{"formula": "W", "sg": "Im-3m, no. 229", "case": "substitutional sulfur", "xc": "r²SCAN", "relaxation volume in a 216-site supercell [Å³]": -1.0, "nearest defect atom–W distance [Å]": 2.48, "S defect-atom offset from the site center, Δr [Å]": 0.48, "Bader charge on the S point-defect atom [e]": -0.99}
{"formula": "Si(NC4H8) → Si + NC4H8 (gas phase)", "case": "ligand: pyrrolidino", "xc": "ωB97M-V//ωB97X-D3(BJ)", "remark": "not checked against measurements", "BDE at 0 K [eV]": 3.88}
{"formula": "Pt2CuIn", "sg": "P4/mmm", "xc": "RPBE + Boltzmann transport with electron-phonon scattering", "remark": "the same calculation in r2SCAN missed its lab check", "a-axis phonon-limited resistivity at 295 K [μΩ cm]": 11.0, "c-axis phonon-limited resistivity at 295 K [μΩ cm]": 6.40, "phonon-limited electrical resistivity at 295 K from the direction-averaged conductivity [μΩ cm]": 8.88, "λ_mfp at 295 K, from ρλ/ρ_e-ph [nm]": 17.9}
{"formula": "C6H5NO2 dissolved in water", "case": "singlet, protonated at ring N; ligand, in any protonation state: picolinate", "xc": "B3LYP-D4/C-PCM with no outer waters", "N–H distance for the bond involving the most positive hydrogen atom [Å]": 1.028, "zero-point energy correction [kJ mol⁻¹]": 273.9}
{"formula": "amorphous Al2O3 with 7.2 OH/nm²", "case": "inhibitor layer of octylphosphonic acid (bound by OctPO3H2 → OctPO3H2*), 1.11 nm² supercell, coverage of 0.9 molecules/nm²", "xc": "transition-state theory on rev-vdW-DF2//r2SCAN+rVV10", "remark": "r2SCAN+rVV10 missed its lab check on layers' densities and losses; one patch of a glass that a learned potential made; some protons have moved; the slab has a lower form", "150 °C rate constant for desorption as the intact molecule, as log10(k/s⁻¹)": -5.9, "250 °C rate constant for desorption as the intact molecule, as log10(k/s⁻¹)": -0.4, "350 °C rate constant for desorption as the intact molecule, as log10(k/s⁻¹)": 3.3, "450 °C rate constant for desorption as the intact molecule, as log10(k/s⁻¹)": 6.0}
{"formula": "interstitial N at the metastable form of the coincidence interface of IrAl(110) with O-terminated α-quartz SiO2(0001)", "case": "most stable interstitial site, solute density one per 1.27 nm², cells matched 10:6 at the surfaces, in-plane twist 0°, SiO2 strains 1.4% and -0.6%", "xc": "r²SCAN", "remark": "not checked against measurements; an idealized interface, with no sites tried inside the SiO2; the partner has distorted; the clean interface may be only metastable; the host has moments that may be an artifact", "segregation energy, E_seg, with the solute at an interstitial site in bulk IrAl as reference (negative for attraction) [eV]": -3.74}
{"formula": "Nb", "sg": "Im-3m", "case": "Cu migration by the vacancy mechanism, on Nb's site, paired with a vacancy of Nb", "xc": "PBEsol on r2SCAN geometries", "remark": "the same calculation in r2SCAN missed its lab check on differences between solutes", "E_a for diffusion, equilibrium c_v [eV]": 3.62, "Q at fixed vacancy concentration [eV]": 0.76}
{"formula": "gaseous SiHF2Cl", "case": "name: chlorodifluorosilane", "xc": "r2SCAN-D4//ωB97X-D3(BJ)", "remark": "this method's mean absolute error is over its lab check's limit", "IE_v [eV]": 12.45}
{"formula": "gas-phase dissociative electron attachment e⁻ + GeH2(vinyl) → GeH(vinyl)⁻ + H", "xc": "CCSD(T)//ωB97X-D3(BJ)", "remark": "not checked against measurements", "0 K thermochemical limit for the reaction [eV]": 1.34}
{"formula": "alpha-SnO", "case": "platinum interstitial, each chemical potential set to the energy per atom of the pure element", "xc": "r2SCAN+rVV10 with HSE06 band edges", "remark": "an unsure finite-size correction; a lower state may be missing; not checked against measurements", "formation energy with the Fermi level at midgap [eV]": 1.59, "preferred defect charge q with the electron chemical potential at mid-gap [e]": 0.00}
{"formula": "Ca–Te pair (neutral atoms, isolated)", "case": "lowest electronic state found, positive when Te carries the partial positive charge", "xc": "scalar-relativistic r2SCAN", "permanent dipole moment (PDM) at R = 2 Å [D]": -6.50, "permanent dipole moment (PDM) at R = 2.2 Å [D]": -8.17, "permanent dipole moment (PDM) at R = 2.4 Å [D]": -9.37}
{"formula": "thermal ALD of CoSi on Co/Si-terminated CoSi(100) from Co(CH2CHCH2)(CO)3, then SiH3N(CH3)2", "case": "doses: 10 Pa for 2 s then 100 Pa for 10 s, with 5 s purges", "xc": "a mean-field microkinetic model on rev-vdW-DF2 (worse than guessing on published processes)", "remark": "this model missed its lab check; growth from the precursor alone may be false; the model has no sink for the precursor's carbon, so any that stays limits growth; unlimited, CVD-like growth from an endless supply of gas, off the film's composition, with solid C favoured", "net Co growth per cycle at 200 °C [atoms/nm²]": 0.96, "net Si growth per cycle at 200 °C [atoms/nm²]": 1.9, "net Co growth per cycle at 300 °C [atoms/nm²]": 3.9, "net Si growth per cycle at 300 °C [atoms/nm²]": 7.8, "net Co growth per cycle at 400 °C [atoms/nm²]": 5.8, "net Si growth per cycle at 400 °C [atoms/nm²]": 12}